With BEEF-vdW, we obtain for InGaTeS2 [No. 36] an electron effective mass of 0.18 m_e.

With r²SCAN, we obtain for PbMg4S3Se2 [No. 12] an electron effective mass of 0.51 m_e.

With GGA-PBEsol, we obtain for KNO3 [R3m] (+1% biaxial strain in the (10-10) plane, other dimensions held) an electron effective mass of 2.58 m_e.

With BEEF-vdW, we obtain for Rb2Pb2S3 [No. 12] an electron effective mass of 0.79 m_e.